Computed values

r2SCAN gives Si3Ge (P-4m2) with In on 3.12% of the Ge sites (3.8×10²⁰ cm⁻³) (ordered alloy, periodic array of neutral dopants, at the undoped r2SCAN lattice, site symmetry -42m) (remark: not checked against measurements) an avg. NN bond length at the In atom of 2.516 angstrom, an In displacement from the substitutional site of 0.00 angstrom and a mean bond distance between the atom to be replaced and its first neighbours in the perfect host crystal of 2.396 angstrom.